| compound | symmetry | case | method | remark | result |
|---|---|---|---|---|---|
| α-cristobalite SiO2(101) with 4.9 single Si-OH groups per nm² | - | reaction O-WF5* + SiH4 → O-WHF4* + SiH3F (ligand swap with a co-reactant; following O-H* + WF6 → O-WF5* + HF; the grafted W is bonded to one O of the surface), 1.63 nm² cell | transition-state theory on ωB97M-V//r²SCAN+rVV10 | not checked against measurements | log10 r (r in s⁻¹ per free site), from the gas phase at 1 Torr and 100 °C -10.2; log10 r (r in s⁻¹ per free site), from the gas phase at 1 Torr and 200 °C -7.7; log10 r (r in s⁻¹ per free site), from the gas phase at 1 Torr and 300 °C -6.1; log10 r (r in s⁻¹ per free site), from the gas phase at 1 Torr and 400 °C -4.9; log10 of the rate coefficient in s⁻¹ for crossing the barrier out of the adsorbed state at 100 °C -4.4; log10 of the rate coefficient in s⁻¹ for crossing the barrier out of the adsorbed state at 200 °C -1.3 |
| amorphous InGaZnO4 with 6.9 OH per nm² | - | reacted SiHCl3 (split into Cl2HSi (on O) and Cl (on Ga)), coverage 0.86 per nm² | r²SCAN on r²SCAN+rVV10 geometries | one small patch, and a learned potential made the glass; the surface is metastable, as it has a lower form; other products may be lower | adsorbate-induced vacuum level shift relative to the adsorbate-free surface 0.23 eV |
| wurtzite-structure Ga0.75Sc0.25N with 12.5% of its cation sites occupied by B | - | stress-free, one quasi-random Ga30Sc12B6N48 cell, single domain | HSE06 | not checked against measurements | piezoelectric stress constant e33 2.06 C/m2; piezoelectric stress constant e31 -0.45 C/m2; piezoelectric stress constant e15 -0.18 C/m2; piezoelectric modulus e31,f of a laterally clamped film -1.42 C/m2 |
| the reaction SiN(C(CH3)(NCH(CH3)2))(CH(CH3)2)* → iPr-amd* + Si* on Ni-terminated δ-Ni2Si(100) (axes b < a < c) | - | iPr-amd: N,N'-diisopropylacetamidinate | optB88-vdW//rev-vdW-DF2 | not checked against measurements; the surface itself rearranges | energy of reaction with all species adsorbed separately 0.17 eV |
| alpha-Al2O3 | R-3c, #167 | vacancy–C defect pair (Va_O–C_O), in its lowest form at each charge | DD-r²SCAN | not checked against measurements | relaxation volume in charge state 0 8.0 Å3; biaxial strain coefficient of the formation energy, (001) plane, tensile strain positive, charge state q = 0 -134 meV/%; lowest slope of formation energy vs. tensile strain among defect orientations, uniaxial stress along [100], charge 0 -146 meV/%; strain derivative of the defect formation energy for uniaxial stress along [100] (tensile strain positive), charge state 0, maximum over defect orientations 30 meV/% |
| the reaction CH3OH* + F* → CH3O* + HF* on Ru(0001) | - | - | harmonic transition-state theory on optB88-vdW//rev-vdW-DF2 | the same calculation in rev-vdW-DF2 missed its lab check on barriers; a lower minimum lies just before the saddle | log10(k_f/s⁻¹) at 200 °C, per site at unit coverages 11.1; log10(k_f/s⁻¹) at 300 °C, per site at unit coverages 11.5; log10(k_f/s⁻¹) at 400 °C, per site at unit coverages 11.7 |
| phosphosilicate glass with one P to eight Si (modelled as Si32P4O74) | - | reaction P-O + NH3 → P-NH2 + H-O of one molecule with one P-O bond, at one 1.58 Å bond picked for a low transition state, with the attacked P bonded to 4 O, and the leaving O to 2 P at an angle of 132° to the bond | PBE0-D3(BJ) on r²SCAN+rVV10 geometries | the same calculation in r2SCAN+rVV10 missed its lab check on reaction energies; the glass is a bond-switching model | ΔE_rxn (vs. free molecule + empty glass, negative = favourable) -0.14 eV |
| isolated neutral He–I diatomic system | - | lowest electronic state found, classical scattering by the repulsive part of the potential, by centre-of-mass energy | scalar-relativistic CCSD(T) | not checked against measurements | MTCS at 100 eV 1.90 Å²; MTCS at 300 eV 0.958 Å²; MTCS at 1000 eV 0.378 Å²; MTCS at 3000 eV 0.141 Å² |
| polar orthorhombic (Pca21) HfO2 with Ti on 6.25% of the cation sites | - | (001) film at -1% biaxial strain, one quasi-random Hf30Ti2O64 cell, uniform polarization reversal through the tetragonal structure | GGA-PBEsol | not checked against measurements | ferroelectric switching barrier 83.8 meV per formula unit; energy difference between the reversed and initial states at fixed dopant positions 2.0 meV per formula unit; ½ΔP on switching, c-axis component 58.2 μC/cm2 |
| Si(100)-(2×1), with one H on each dimer atom | - | etch step (*Si)SiF3 → *SiF + SiF2(g) (SiF2 leaving; once the site has reacted with 2 HF), 1.18 nm² cell | HSE06-D3(BJ)//r²SCAN+rVV10 | not checked against measurements | ΔE_rxn (to adsorbed products) 1.81 eV |
| polar o-phase (Pca21) HfO2 (110) film with 8 layers of metal ions and vacuum on both sides | - | polar axis c, with 1 HCl taken up on each face per 36 Å² cell | PBEsol on r²SCAN+rVV10 geometries | not checked against measurements; sensitive to the arrangement of H | abs(E_vac(top face) − E_vac(bottom face)) 0.00 eV |
| amorphous Si3N4 with 4.3 NH2 and 4.3 NH per nm² | - | (dimethylamino)dimethyl(3,3,3-trifluoropropyl)silane adsorbed, 1.16 nm² cell | transition-state theory on rev-vdW-DF2//r²SCAN+rVV10 | not checked against measurements; one patch of a glass that a learned potential made; the slab has a lower form | Arrhenius parameter E_a of molecular desorption at 250 °C 0.65 eV; base-10 logarithm of the rate constant for desorption of the intact molecule in s⁻¹ at 150 °C 11.0; base-10 logarithm of the rate constant for desorption of the intact molecule in s⁻¹ at 250 °C 12.5 |